Calculations on the transition state for diffusion of H into the Si/Ti-terminated C54-TiSi2(131) surface (axes a < b < c, the most weakly bound atom of an adsorbed layer of 9.5 H atoms/nm² (7 per cell), with the others left on the surface, between its most stable site on the surface and that up to 2.15 Å deep) with rev-vdW-DF2 yield a largest displacement of a host atom (in the cell, from all its H atoms together) of 0.73 Å and a strain energy of the host lattice (in the cell, from all its H atoms together) of 1.13 eV. With rev-vdW-DF2, we obtain for B at a subsurface interstitial site of the N-terminated ε-phase TaN(10-11) surface (1.2 × 10¹⁴ B atoms/cm², most stable position down to a depth of 2.15 Å) (remark: metastable, as a structure with a displaced host atom lies over 1 eV lower) a largest displacement of a host atom of 1.19 Å and a strain energy of the host lattice of 3.34 eV.